{"formula": "Zr2Co", "sg": "No. 140", "xc": "PBE0", "m_spin(Zr) [Bohr magnetons]": 0.11, "m_spin(Co) [Bohr magnetons]": 1.67}